Within r2SCAN, O8 Rb1 Se2 Tb1 (P-3, No. 147) is found to have an electron eff. mass (ab plane) of 0.59 m0 and an electron effective mass along c of 0.67 m0.